DFT results

Experimentally, GaTe (C2/m) has an ionisation energy of 4.95 eV. PBE+rVV10L gives an atomically thin sheet of ε-GaTe (space group #187) (2 layers) (remark: doubtful) a VBM depth below vacuum of 4.8 eV.
r²SCAN gives the (010) face of orthorhombic InScYN3 (space group #44) (4.7 Å film) a VBM depth below vacuum of 3.9 eV.
r²SCAN predicts that the (100) face of orthorhombic ordered In0.5Al0.5P (space group #31) (8.0 Å film) has a VBM depth below vacuum of 5.9 eV.
Experiment gives GaSb (F-43m) an ionisation energy of 4.8 eV (photoemission threshold). LDA gives the (11-20) face of wurtzite GaSb (12.8 Å film) a VBM depth below vacuum of 4.8 eV.
PBEsol predicts that the (11-20) face of rhombohedral InAlO3 (space group #161) (10.3 Å film) has a VBM depth below vacuum of 6.7 eV.
HSE06@PBE gives the (100) surface of GeSiO4 (space group Pmn21) (5.6 Å film) a VBM depth below vacuum of 9.4 eV.
PBEsol gives the (010) surface of Zn4S3Se (space group Cm) (3.8 Å film) a VBM depth below vacuum of 6.2 eV.
r²SCAN gives the (001) face of monoclinic TiGe2O6 (space group #5) (17.3 Å film) a VBM depth below vacuum of 8.6 eV.
PBE+D3 gives the (11-20) face of trigonal AlTlPAs (space group #156) (10.3 Å film) a VBM depth below vacuum of 5.0 eV.
revTPSS gives the (10-10) face of trigonal ordered Sn0.25Si0.75 (space group #164) (3.5 Å film, hydrogen-capped) a VBM depth below vacuum of 4.8 eV.
HSE06@PBE gives a sheet of MoSeTe (space group P-3m1) (1 layer) (remark: doubtful) a VBM depth below vacuum of 4.9 eV.
WC predicts that the (010) face of monoclinic ordered Cd0.25Zn0.75O (space group #8) (8.3 Å film) has a VBM depth below vacuum of 5.9 eV.
LDA predicts that the (11-20) face of CuPt-ordered In0.5Ga0.5Sb (6.7 Å film) has a VBM depth below vacuum of 4.8 eV.
HSE06@PBE predicts that the (100) face of α-CdSO4 (16.4 Å film) has a VBM depth below vacuum of 9.0 eV.
In the lab, ZnSe (F-43m) shows an ionisation energy of 6.82 eV (vacuum-cleaved surface). r²SCAN predicts that the (10-10) face of 4H-ZnSe (space group #186) (3.5 Å film) has a VBM depth below vacuum of 6.0 eV.
PBE+D4 gives an atomically thin sheet of rhombohedral ordered InTe0.5Se0.5 (space group #160) (3 layers) (remark: doubtful) a VBM depth below vacuum of 4.8 eV.
HSE06 predicts that the (11-20) face of trigonal ordered Cd0.5Hg0.5S0.5Se0.5 (space group #156) (8.4 Å film) has a VBM depth below vacuum of 6.2 eV.
When In2O3 (Ia-3) is measured, the ionisation energy is 8.15 eV. PBEsol predicts that the (100) face of monoclinic In2O3 (space group #12) (5.8 Å film) has a VBM depth below vacuum of 6.4 eV.
r²SCAN gives the (001) face of Si-I (16.3 Å film, hydrogen-capped) a VBM depth below vacuum of 5.0 eV.
WC+SOC predicts that the (11-20) face of CuPt-ordered GaP0.5As0.5 (space group #160) (4.0 Å film) has a VBM depth below vacuum of 5.5 eV.
WC predicts that the (11-20) face of rhombohedral ordered Ga0.8Al0.2P0.8As0.2 (space group #160) (5.8 Å film) has a VBM depth below vacuum of 5.3 eV.
PBE predicts that the (11-20) face of rhombohedral ordered Ga0.5Al0.5P (space group #160) (3.9 Å film) has a VBM depth below vacuum of 5.8 eV.
LDA gives the (110) face of zincblende Si0.5Ge0.5 (9.8 Å film, hydrogen-capped) a VBM depth below vacuum of 4.5 eV.
PBEsol gives the (010) face of orthorhombic Rb3Cs3Cl3IBr2 (space group #35) (8.7 Å film) a VBM depth below vacuum of 5.1 eV.
HSE06 predicts that an atomically thin sheet of BiSb3Te6 has a VBM depth below vacuum of 5.3 eV.
revPBE predicts that the (010) face of monoclinic ordered GaP0.4As0.6 (space group #8) (3.9 Å film) has a VBM depth below vacuum of 5.2 eV.
PBE predicts that the (11-20) surface of PtNiTe2 (space group R3m) (3.9 Å film) has a VBM depth below vacuum of 5.0 eV.
rVV10 predicts that an atomically thin sheet of monoclinic ordered GeSb2Se0.5Te3.5 (space group #8) (1 layer) (remark: doubtful) has a VBM depth below vacuum of 4.7 eV.
PBEsol predicts that the (110) surface of Hg2SSe (space group Pmc21) (11.0 Å film) has a VBM depth below vacuum of 5.4 eV.
r²SCAN predicts that a sheet of VOCl (space group Pmmn) (2 layers) has a VBM depth below vacuum of 5.6 eV.
HSE06@PBE predicts that the (100) face of t-ZrO2 (3.6 Å film) has a VBM depth below vacuum of 7.3 eV.
HSEsol predicts that an atomically thin sheet of monoclinic TiCdCl6 (space group #5) (2 layers) has a VBM depth below vacuum of 8.7 eV.